{"formula": "bare, unpassivated (1̄11) surface of the monoclinic polymorph of HfO₂", "case": "I atom (in I3Ti; bonded to Ti, and to 2 Hf of the surface) of reacted TiI4 (split into I3Ti (on Hf and O) and I (on Hf)), adsorption density 0.76 nm⁻²", "xc": "r²SCAN+rVV10", "remark": "other products may be lower", "interatomic distance between bonded I and Ti atoms [Å]": 2.93, "shortest adsorbate–surface I–Hf distance [Å]": 3.21, "d_max(I–Hf) to the surface [Å]": 3.27, "height h above the top non-H atom of the adsorbate-free slab [Å]": 1.5}